DFT results

| Compound | System | Functional | Remark | 2D density of Zr(film)···Mo(electrode) close contacts [per nm²] | Shortest Zr(film)–Mo(electrode) distance [Å] | ⟨d⟩ of Zr(film)–Mo(electrode) contacts [Å] |
|---|---|---|---|---|---|---|
| ferroelectric o-phase (Pca21) Hf0.5Zr0.5O2 (001) layer between two grounded Mo (110) contacts | 8 cation planes thick, ordered alloy, bcc Mo strained to fit the film, abrupt single-domain model, polarization counted from cubic fluorite, with 1/2 F added for each outermost cation at its top interface, polarized away from the top interface, at the interface that the polarization points toward | r2SCAN+rVV10 | not checked against measurements | 13.9 | 2.80 | 3.19 |